First-principles data

Task: estimate the DFT (r2SCAN) result for an O atom (bonded to 1 In and 3 Zn at 1.95 to 2.15 Å) in amorphous In-Ga-Zn oxide (In:Ga:Zn = 2:1:3) (defect-free, quenched sample 5) (remark: such values missed their lab check; a learned potential made the glass; the sign means little, as η is near 1).
Answer: C_Q (e²qQ/h) of ¹⁷O -2.92 MHz and EFG asymmetry parameter η 0.93

Q: What does HSE06 on r2SCAN geometries give for an O atom (of a hydroxyl; neighbours Ga at 1.89 Å (which has 4 O), Ga at 2.00 Å (4 O); H at 1.035 Å; 1.03 Å from the defect) at an O vacancy holding two H (charge +2; as one H on metal and a hydroxyl; the missing O was bonded to 3 Ga; nearest metals Ga at 1.8 Å, Ga at 1.8 Å, Ga at 2.3 Å, Ga at 2.9 Å and Ga at 3.3 Å) in glassy Ga₂O₃ (remark: such values missed their lab check; a learned potential made the glass)?
A: The C_Q (e²qQ/h) of ¹⁷O is 5.42 MHz and the EFG asymmetry parameter η is 0.43.

Q: What does DFT (r2SCAN) give for an O atom (bonded to 4 Zn at 1.95 to 2.01 Å) in gallium zinc oxide (amorphous, 1 Ga per 2 Zn) (defect-free, quenched sample 7) (remark: such values missed their lab check; a learned potential made the glass)?
A: The C_Q (e²qQ/h) of ¹⁷O is 1.72 MHz and the EFG asymmetry parameter η is 0.51.

Q: What does LAK on r2SCAN geometries give for an O atom (bonded to 2 In and 1 Zn; 2.77 Å from the defect) at interstitial H (charge -1; as a hydroxyl; nearest metals Zn at 2.4 Å, Zn at 2.5 Å, In at 2.7 Å, In at 2.8 Å and In at 3.0 Å) in indium zinc oxide (amorphous, 2 In per 1 Zn) (remark: such values missed their lab check; a learned potential made the glass; metals trap two of the electrons, and in HSE06 such forms are almost never as stable as charge +1; includes a lasting rearrangement of the glass; the sign means little, as η is near 1)?
A: The C_Q (e²qQ/h) of ¹⁷O is -2.66 MHz.

Q: What does DFT (r2SCAN) give for an O atom (bonded to 2 In and 1 Ga at 1.80 to 2.14 Å) in amorphous mixed oxide of indium, gallium and zinc in the atomic proportions 2:3:1 (defect-free, quenched sample 6) (remark: such values missed their lab check; a learned potential made the glass)?
A: The C_Q (e²qQ/h) of ¹⁷O is 4.90 MHz and the EFG asymmetry parameter η is 0.14.

Task: estimate the DFT (r2SCAN) result for an O atom (bonded to 2 Ga and 1 Zn; 3.61 Å from the defect) at an O vacancy with one H 2.4 Å away (charge -1; as H on metal; the missing O was bonded to 1 Ga and 2 Zn; the metals nearest to the vacant site are Ga at 1.4 Å, Zn at 1.6 Å, Zn at 1.7 Å, Ga at 3.3 Å and Ga at 3.4 Å) in gallium zinc oxide (amorphous, 1 Ga per 1 Zn) (remark: such values missed their lab check; a learned potential made the glass; metals trap two of the electrons).
Answer: C_Q (e²qQ/h) of ¹⁷O 5.36 MHz and EFG asymmetry parameter η 0.39

Q: What does HSE06 on r2SCAN geometries give for an O atom (bonded to 3 In and 1 Ga; 2.95 Å from the defect) at an O vacancy with one H 2.8 Å away (charge -1; as H on metal; the missing O was bonded to 2 In and 2 Ga; the metals nearest to the vacant site are In at 1.8 Å, Ga at 1.9 Å, In at 2.2 Å, Ga at 2.5 Å and Ga at 3.6 Å) in indium gallium oxide (amorphous, 2 In per 1 Ga) (remark: such values missed their lab check; a learned potential made the glass; metals trap two of the electrons, and in HSE06 such forms are almost never as stable as charge +1; includes a lasting rearrangement of the glass)?
A: The C_Q (e²qQ/h) of ¹⁷O is 1.66 MHz.

Task: estimate the HSE06 on r2SCAN geometries result for an O atom (bonded to 4 In; 3.24 Å from the defect) at an O vacancy holding one H (charge -1; as H on metal; the missing O was bonded to 4 In; nearest metals In at 2.0 Å, In at 2.3 Å, In at 2.3 Å, In at 2.3 Å and In at 3.6 Å) in indium gallium oxide (amorphous, 3 In per 1 Ga) (remark: such values missed their lab check; a learned potential made the glass; it may ionize in a larger cell; metals trap two of the electrons, and in HSE06 such forms are almost never as stable as charge +1).
Answer: C_Q (e²qQ/h) of ¹⁷O -2.36 MHz

Task: estimate the DFT (r2SCAN) result for an O atom (bonded to 3 In and 1 Zn; 3.12 Å from the defect) at an O vacancy with one H 2.7 Å away (charge -1; as H on metal; the missing O was bonded to 4 In; the metals nearest to the vacant site are In at 1.9 Å, In at 2.3 Å, In at 2.6 Å, In at 2.7 Å and In at 2.8 Å) in amorphous mixed oxide of indium, gallium and zinc in the atomic proportions 3:1:1 (remark: such values missed their lab check; a learned potential made the glass; it may ionize in a larger cell; metals trap two of the electrons, and in HSE06 such forms are almost never as stable as charge +1).
Answer: C_Q (e²qQ/h) of ¹⁷O -2.68 MHz and EFG asymmetry parameter η 0.83

Task: estimate the DFT (r2SCAN) result for an O atom (neighbours Ga at 1.90 Å (which has 4 O), Ga at 1.92 Å (4 O), In at 2.08 Å (4 O); 2.44 Å from the defect) at an O vacancy (charge 0; the missing O was bonded to 3 Ga; nearest metals Ga at 1.4 Å, Ga at 1.7 Å, Ga at 2.0 Å, Ga at 3.3 Å and Ga at 3.7 Å) in amorphous mixed oxide of indium, gallium and zinc in the atomic proportions 1:4:1 (remark: such values missed their lab check; a learned potential made the glass; includes a lasting rearrangement of the glass).
Answer: C_Q (e²qQ/h) of ¹⁷O 6.42 MHz and EFG asymmetry parameter η 0.37

Q: What does HSE06 on r2SCAN geometries give for an O atom (bonded to 1 In and 3 Ga; 3.86 Å from the defect) at interstitial H (charge +1; as a hydroxyl; nearest metals Ga at 2.2 Å, Ga at 2.4 Å, Ga at 2.7 Å, Ga at 2.7 Å and Ga at 2.8 Å) in indium gallium oxide (amorphous, 1 In per 2 Ga) (remark: such values missed their lab check; a learned potential made the glass; includes a lasting rearrangement of the glass)?
A: The C_Q (e²qQ/h) of ¹⁷O is -2.50 MHz.

Task: estimate the DFT (r2SCAN) result for an O atom (bonded to 1 Ga and 2 Zn at 1.82 to 1.97 Å) in amorphous mixed oxide of indium, gallium and zinc in the atomic proportions 1:1:2 (defect-free, quenched sample 8) (remark: such values missed their lab check; a learned potential made the glass; the sign means little, as η is near 1).
Answer: C_Q (e²qQ/h) of ¹⁷O 4.42 MHz and EFG asymmetry parameter η 0.98

Task: estimate the DFT (r2SCAN) result for an O atom (bonded to 3 In at 2.06 to 2.12 Å) (the higher in coupling of 2 such) in amorphous In-Ga-Zn oxide (In:Ga:Zn = 10:1:1) (defect-free, quenched sample 6) (remark: such values missed their lab check; a learned potential made the glass).
Answer: C_Q (e²qQ/h) of ¹⁷O 4.81 MHz and EFG asymmetry parameter η 0.86

Task: estimate the LAK on r2SCAN geometries result for an O atom (bonded to 3 In and 1 Zn; 2.82 Å from the defect) at an O vacancy with one H 4.2 Å away (charge -1; as H on metal; the missing O was bonded to 1 In and 2 Ga; the metals nearest to the vacant site are Zn at 1.7 Å, In at 1.8 Å, In at 2.3 Å, In at 2.4 Å and Ga at 3.5 Å) in amorphous mixed oxide of indium, gallium and zinc in the atomic proportions 4:1:1 (remark: such values missed their lab check; a learned potential made the glass; metals trap two of the electrons, and in HSE06 such forms are almost never as stable as charge +1).
Answer: C_Q (e²qQ/h) of ¹⁷O 3.68 MHz

Q: What does HSE06 on r2SCAN geometries give for an O atom (bonded to 1 In, 1 Ga and 1 Zn; 2.69 Å from the defect) at an O vacancy (charge +2; the missing O was bonded to 3 In; nearest metals In at 2.1 Å, In at 2.2 Å, In at 2.4 Å, Ga at 3.2 Å and In at 3.3 Å) in amorphous InGaZnO4 (remark: such values missed their lab check; a learned potential made the glass)?
A: The C_Q (e²qQ/h) of ¹⁷O is 4.63 MHz.

Task: estimate the HSE06 on r2SCAN geometries result for an O atom (bonded to 3 In and 1 Zn; 2.89 Å from the defect) at an O vacancy holding two H (charge +2; as one H on metal and a hydroxyl; the missing O was bonded to 3 In; nearest metals In at 2.0 Å, In at 2.1 Å, In at 2.3 Å, Zn at 3.4 Å and In at 3.6 Å) in indium zinc oxide (amorphous, 5 In per 1 Zn) (remark: such values missed their lab check; a learned potential made the glass).
Answer: C_Q (e²qQ/h) of ¹⁷O -2.30 MHz

Task: estimate the HSE06 on r2SCAN geometries result for an O atom (bonded to 2 In and 1 Ga at 1.82 to 2.18 Å) in amorphous mixed oxide of indium, gallium and zinc in the atomic proportions 3:2:1 (defect-free, quenched sample 8) (remark: such values missed their lab check; a learned potential made the glass).
Answer: C_Q (e²qQ/h) of ¹⁷O 5.45 MHz

Task: estimate the HSE06 on r2SCAN geometries result for an O atom (bonded to 2 In and 2 Zn; 3.03 Å from the defect) at interstitial H (charge -1; as H on metal; nearest metals In at 1.9 Å, Zn at 2.0 Å, In at 2.2 Å, In at 3.0 Å and In at 3.4 Å) in amorphous In-Zn oxide (In:Zn = 1:1) (remark: such values missed their lab check; a learned potential made the glass; usually not the lowest form at this charge; includes a lasting rearrangement of the glass).
Answer: C_Q (e²qQ/h) of ¹⁷O 3.01 MHz

Q: What does HSE06 on r2SCAN geometries give for an O atom (bonded to 2 Ga and 1 Zn; 2.96 Å from the defect) at an O vacancy holding two H (charge +2; as one H on metal and a hydroxyl; the missing O was bonded to 3 Ga; nearest metals Ga at 1.6 Å, Ga at 2.6 Å, Ga at 3.0 Å, Ga at 3.3 Å and Ga at 3.3 Å) in gallium zinc oxide (amorphous, 5 Ga per 1 Zn) (remark: such values missed their lab check; a learned potential made the glass; the sign means little, as η is near 1)?
A: The C_Q (e²qQ/h) of ¹⁷O is 5.83 MHz.

Task: estimate the LAK on r2SCAN geometries result for an O atom (bonded to 2 Ga and 2 Zn; 2.20 Å from the defect) at an O vacancy with one H 3.4 Å away (charge +1; as H on metal; the missing O was bonded to 2 Ga and 1 Zn; the metals nearest to the vacant site are Ga at 1.7 Å, Ga at 2.0 Å, Zn at 2.1 Å, Ga at 3.3 Å and Zn at 3.4 Å) in gallium zinc oxide (amorphous, 2 Ga per 1 Zn) (remark: such values missed their lab check; a learned potential made the glass).
Answer: C_Q (e²qQ/h) of ¹⁷O 2.50 MHz

Task: estimate the HSE06 on r2SCAN geometries result for an O atom (bonded to 2 In and 1 Ga; 1.85 Å from the defect) at interstitial H (charge +1; as a hydroxyl; nearest metals Ga at 2.3 Å, Ga at 2.4 Å, In at 2.8 Å, Ga at 2.9 Å and In at 3.0 Å) in amorphous In-Ga-Zn oxide (In:Ga:Zn = 1:2:1) (remark: such values missed their lab check; a learned potential made the glass; includes a lasting rearrangement of the glass; the sign means little, as η is near 1).
Answer: C_Q (e²qQ/h) of ¹⁷O 4.47 MHz

Task: estimate the HSE06 on r2SCAN geometries result for an O atom (bonded to 2 In and 2 Zn; 3.19 Å from the defect) at two interstitial H from a split H2 (charge 0; as one H on metal and a hydroxyl; the metals nearest to either H are Zn at 1.6 Å, Zn at 2.3 Å, Zn at 2.4 Å, Zn at 2.4 Å and Zn at 2.6 Å) in amorphous In-Zn oxide (In:Zn = 1:3) (remark: such values missed their lab check; a learned potential made the glass).
Answer: C_Q (e²qQ/h) of ¹⁷O 1.46 MHz

Task: estimate the HSE06 on r2SCAN geometries result for an O atom (bonded to 1 Ga and 2 Zn; 3.47 Å from the defect) at an O vacancy (charge +2; the missing O was bonded to 4 Zn; nearest metals Zn at 2.1 Å, Zn at 2.6 Å, Zn at 2.7 Å, Zn at 2.8 Å and Zn at 3.4 Å) in gallium zinc oxide (amorphous, 1 Ga per 5 Zn) (remark: such values missed their lab check; a learned potential made the glass).
Answer: C_Q (e²qQ/h) of ¹⁷O 5.23 MHz

Q: What does LAK on r2SCAN geometries give for an O atom (bonded to 1 In, 2 Ga and 1 Zn; 2.73 Å from the defect) at an O vacancy (charge +2; the missing O was bonded to 1 Ga and 3 Zn; nearest metals Zn at 1.7 Å, Ga at 2.3 Å, Ga at 2.6 Å, Zn at 2.8 Å and Zn at 2.8 Å) in amorphous mixed oxide of indium, gallium and zinc in the atomic proportions 1:3:6 (remark: such values missed their lab check; a learned potential made the glass; includes a lasting rearrangement of the glass)?
A: The C_Q (e²qQ/h) of ¹⁷O is 2.07 MHz.

Task: estimate the HSE06 on r2SCAN geometries result for an O atom (bonded to 2 In and 2 Zn; 2.95 Å from the defect) at interstitial H (charge -1; as H on metal; nearest metals Zn at 1.7 Å, Zn at 1.8 Å, Zn at 2.9 Å, Zn at 2.9 Å and In at 3.1 Å) in amorphous In-Ga-Zn oxide (In:Ga:Zn = 5:1:6) (remark: such values missed their lab check; a learned potential made the glass; usually not the lowest form at this charge; the sign means little, as η is near 1).
Answer: C_Q (e²qQ/h) of ¹⁷O -2.68 MHz